| Compound | System | Theory | Remark | Bader effective charge of that O [e] |
|---|---|---|---|---|
| O interstitial in amorphous InGaZnO4 | charge -1, with O bonded to Ga at 1.93 Å, Zn at 1.99 Å, Ga at 2.02 Å | r2SCAN meta-GGA | a learned potential made the glass | -1.00 |